Task: estimate the HISS result for W substituting for Nb in VTa2NbC4 (R-3m) (1 in 4).
Answer: density of states within about 0.4 eV of the Fermi level 0.276 states/eV per atom

Task: estimate the HSEsol result for Ni substituting for Au in Au2Ag7 (P-31m) (16.7% Ni) (remark: doubtful).
Answer: density of states within about 0.4 eV of the Fermi level 0.219 states/eV per atom

Task: estimate the r²SCAN result for Mo3 S10 Ta1 W1 (#8).
Answer: density of states within about 0.4 eV of the Fermi level 0.220 states/eV per atom

Q: What does r2SCAN+SOC give for a neutral Si vacancy (site 1 of 9) in C1 Si9 Sn2 (#156) (36-atom supercell) (remark: doubtful: a label or description may not fit the structure that was computed)?
A: The density of states within about 0.4 eV of the Fermi level is 0.143 states/eV per atom.

Task: estimate the HSE06 result for neutral Ti on the Mo site (8-fold site) in Mo2 Ta1 Ti1 (#99) (32-atom supercell).
Answer: density of states within about 0.4 eV of the Fermi level 0.860 states/eV per atom

Q: What does r²SCAN give for the neutral N interstitial in As1 B2 Nb5 (#69) (32-atom supercell)?
A: The density of states within about 0.4 eV of the Fermi level is 0.309 states/eV per atom.

Q: What does HSE06 give for neutral interstitial Y in Ge2 Mn2 Y1 (#139) (25-atom supercell)?
A: The density of states within about 0.4 eV of the Fermi level is 0.334 states/eV per atom, the spin polarisation near the Fermi level is -42.34 %, the net spin moment of the cell is 37.27 μB and the largest spin moment on one atom is 3.994 μB.

Q: What does r²SCAN give for Ge replacing Sb in Sb2 Sc1 Y1 (#166) (sublattice concentration 1/14)?
A: The density of states within about 0.4 eV of the Fermi level is 0.174 states/eV per atom.

Task: estimate the HSE06 result for Cl replacing Se in Ag1 Rh2 Se4 (#141) (sublattice concentration 1/16).
Answer: density of states within about 0.4 eV of the Fermi level 0.341 states/eV per atom

Q: What does LAK give for B1 Pd3 (#62)?
A: The density of states within about 0.4 eV of the Fermi level is 0.353 states/eV per atom.

Q: What does LDA give for In replacing Sn in C1 Ge3 Si3 Sn1 (#160) (sublattice concentration 1/4)?
A: The density of states within about 0.4 eV of the Fermi level is 0.115 states/eV per atom.

Task: estimate the r²SCAN result for Ru replacing vanadium in alpha-Sr₂VO₄ (#139) (sublattice concentration 1/5) (remark: doubtful).
Answer: density of states within about 0.4 eV of the Fermi level 0.218 states/eV per atom, spin polarisation near the Fermi level 93.29 %, net spin moment of the cell 2 μB and largest spin moment on one atom 0.631 μB

Q: What does HSE06 give for Pb substituting for Ru (site 2 of 2) in 9R-BaRuO3 (R-3m) (1 in 6)?
A: The density of states within about 0.4 eV of the Fermi level is 0.438 states/eV per atom.

Task: estimate the HSEsol+SOC result for Ni1 Zn5 (#38).
Answer: density of states within about 0.4 eV of the Fermi level 0.247 states/eV per atom

Q: What does PBEsol give for Ta5Ru6Cu (Immm)?
A: The density of states within about 0.4 eV of the Fermi level is 0.749 states/eV per atom.

Q: What does PBEsol give for Nb replacing Sc (11-fold site) in Ga2 Sc5 Si1 (#69) (sublattice concentration 1/20)?
A: The density of states within about 0.4 eV of the Fermi level is 1.087 states/eV per atom.

Task: estimate the r²SCAN result for neutral S on the As site (site 1 of 2) in As3 S1 Sc4 (#65) (32-atom supercell).
Answer: density of states within about 0.4 eV of the Fermi level 0.294 states/eV per atom

Task: estimate the HSE06 result for yttrium hexaboride (YB₆) (#221).
Answer: density of states within about 0.4 eV of the Fermi level 0.107 states/eV per atom

Q: What does vdW-DF-C09 give for neutral interstitial Te in Sb1 Te2 Ti2 (#166) (35-atom supercell)?
A: The density of states within about 0.4 eV of the Fermi level is 0.734 states/eV per atom.

Task: estimate the HSE06 result for CaNi2 (P63/mmc).
Answer: density of states within about 0.4 eV of the Fermi level 0.352 states/eV per atom

Task: estimate the LDA result for the neutral N interstitial in Cu1 P1 Pt5 (#123) (28-atom supercell).
Answer: density of states within about 0.4 eV of the Fermi level 0.600 states/eV per atom

Task: estimate the r²SCAN result for Zn replacing Pt in CaF2-type platinum dialuminide (sublattice concentration 1/8).
Answer: density of states within about 0.4 eV of the Fermi level 0.354 states/eV per atom

Q: What does HSE12s give for Pt substituting for Ag in Mo6CoAg (Pm-3) (1 in 4)?
A: The density of states within about 0.4 eV of the Fermi level is 0.557 states/eV per atom, the spin polarisation near the Fermi level is 2.46 % and the largest spin moment on one atom is 2.619 μB.

Q: What does PBEsol give for a neutral P vacancy (9-fold site) in MnPdP (P31m) (27-atom cell)?
A: The density of states within about 0.4 eV of the Fermi level is 0.688 states/eV per atom, the spin polarisation near the Fermi level is -26.04 %, the net spin moment of the cell is 21.65 μB and the largest spin moment on one atom is 2.459 μB.